Within PBEsol, orthorhombic RhSe$_2$ (space group Pnma) is found to have a ħω_p of 1.6 eV, a Fermi-surface rms of the electron group velocity of 0.25 ×10⁶ m/s, a logarithmic average phonon frequency ω$_{log}$ of 14 meV, an Allen–Dynes root-mean-square phonon frequency ω$_2$ of 19 meV, an EPC constant λ × second moment of the phonon energy ⟨ω²⟩ of 90 meV² and an energy below which phonons contribute 50% of the EPC constant λ of 15 meV.

Within PBEsol + SOC, HfZr3N (space group Pm-3m) is found to have a ħω_p of 4.4 eV, a Fermi-surface rms of the electron group velocity of 0.40 ×10⁶ m/s, a logarithmic average phonon frequency ω$_{log}$ of 15 meV, an Allen–Dynes root-mean-square phonon frequency ω$_2$ of 21 meV, an EPC constant λ × second moment of the phonon energy ⟨ω²⟩ of 210 meV² and an energy below which phonons contribute 50% of the EPC constant λ of 16 meV.